Computed values

Q: What does PET-MAD-S 1.6+D3(BJ) (machine-learned potential) give for SnGeSSe₃ in #156 (+1% strain applied along the [11̄00] axis)?
A: The volume is 23.8 Å³/atom.

Task: estimate the GGA-PBEsol result for TiNiSi in #216.
Answer: bulk modulus 170 GPa

Task: estimate the GGA-PBEsol result for ScTa in #123.
Answer: density of states within about 0.2 eV of the Fermi level 1.183 states/eV per atom and mean Fermi velocity 3.483 10⁵ m/s

Task: estimate the GGA-PBEsol result for NbVW₂ in #10 (+2.4% strain applied along the [010] axis).
Answer: density of states within about 0.2 eV of the Fermi level 0.804 states/eV per atom and mean Fermi velocity 4.735 10⁵ m/s